Computed values

Crystal & Symmetry & System & Functional & Remark & Result \\
\hline
gas-phase abstraction W((CH3)3CN)2(N(CH3)2)2 + CH3 → W(CH3C(CH2)(CH3)N)((CH3)3CN)(N(CH3)2)2 + CH4 & - & - & transition-state theory with Eckart tunneling on ωB97M-V//ωB97X-D3(BJ) & not checked against measurements & log10 P$_{rxn}$ (per collision, T = 100 °C, high-pressure limit) -10.2; log10 P$_{rxn}$ (per collision, T = 200 °C, high-pressure limit) -9.1; log10 P$_{rxn}$ (per collision, T = 300 °C, high-pressure limit) -8.4; log10 P$_{rxn}$ (per collision, T = 400 °C, high-pressure limit) -7.8 \\
shorted Al$_{0.75}$Y$_{0.25}$N thin-film capacitor (wurtzite structure, (0001) orientation) with ZrB$_2$(0001) electrodes terminated by zirconium & - & single-domain ordered alloy film of 8 cation planes, less abundant cation in zigzag chains, atomically sharp contacts to AlB$_2$-type ZrB$_2$ strained to the film & LDA on r²SCAN+rVV10 geometries & the same calculation in r2SCAN+rVV10 missed its lab check; the electrode is strained by up to 5.6%; carriers spilled into the film in r2SCAN+rVV10, so barriers and fields reflect a pinned band edge, not the interface; includes any change in the interface's bonding & change in the interfacial barrier E$_C$ − E$_F$ on ferroelectric switching (P away from minus toward the electrode) -1.94 eV \\
HfZrO4 & Pc & F on O's site next to La on Hf's site, polar orthorhombic phase, Hf and Zr in alternate (001) planes, charge -1, spin 1/2, on the O site with 1 Hf and 2 Zr at a mean 2.11 Å, about C1 symmetry, nucleus: Hf with 7 O at 2.05 to 2.25 Å, 3.21 Å from the atom with the most spin & PBEsol on HSE06 geometries & hardly checked against measurements for such a metal; the isotropic part lacks core polarization & ¹⁷⁷Hf Fermi contact hyperfine interaction -2.71 MHz; axial part (A∥ − A$_{iso}$)/2 of the ¹⁷⁷Hf hyperfine tensor 4.22 MHz \\
CHF3 adsorbed on bare GaN(10-10) & - & coverage 1.01 per nm², intact & r²SCAN+rVV10 & not checked against measurements & E$_{ads}$ (negative for stable adsorption) -0.59 eV \\